Calculated properties

Task: estimate the r2SCAN meta-GGA result for Al2(B3O7)(OH) (#62).
Answer: hydrostatic pressure coefficient of the energy gap 49.9 meV/GPa, calculated band gap volume deformation potential -1.36 eV, calculated direct-gap volume deformation potential aV -1.75 eV and bulk modulus B 27.3 GPa

Task: estimate the r2SCAN+rVV10 result for KNa2AuS2 (#58).
Answer: mean net atomic charge of K from Bader analysis 0.78 e, mean net atomic charge of Na from Bader analysis 0.85 e, mean net atomic charge of Au from Bader analysis -0.17 e and mean net atomic charge of S from Bader analysis -1.15 e

Task: estimate the r2SCAN meta-GGA result for Na3Ca3InP4 (#186).
Answer: heat of formation -0.92 eV/atom

Task: estimate the r2SCAN+rVV10 result for Gd5Sb3 (#193).
Answer: mean Bader atomic volume of gadolinium 22.6 Å³ and mean Bader atomic volume of antimony 37.6 Å³

Q: What does r2SCAN meta-GGA give for Ba2AgBiO6 (C2/m)?
A: The shortest Ag–O distance is 2.02 Å, the shortest Bi–O distance is 2.03 Å and the shortest Ba–O distance is 2.70 Å.

Q: What does r2SCAN+rVV10 shifted to the HSE06 gap give for GaAlS3 (#11)?
A: The long-wavelength index of refraction is 2.34, the optical dielectric constant is 5.46, the refractive index at 589 nm is 2.44, the birefringence in the long-wavelength limit is 0.083, the birefringence Δn at 589 nm is 0.094 and the Abbe number Vd is 18.

Q: What does r2SCAN+rVV10 give for Y3GaS (#11)?
A: The main component Vzz of the EFG tensor at Ga is 2.23 ×10²¹ V/m², the η of the EFG at Ga is 0.53, the Ga quadrupolar coupling magnitude is 9.21 MHz, the highest Ga NQR frequency is 4.81 MHz, the main component Vzz of the EFG tensor at S is -1.05 ×10²¹ V/m² and the η of the EFG at S is 0.05.

Task: estimate the r2SCAN meta-GGA result for Mn2ZnN (C2/m).
Answer: n(Mn 3d) per atom summed over filled states 5.5, barycentre of the filled part of the Mn 3d band referenced to the Fermi energy -3.46 eV, n(Zn 3d) per atom summed over filled states 10, barycentre of the filled part of the Zn 3d band referenced to the Fermi energy -7.81 eV, n(N 2p) per atom summed over filled states 4.4 and barycentre of the filled part of the N 2p band referenced to the Fermi energy -5.73 eV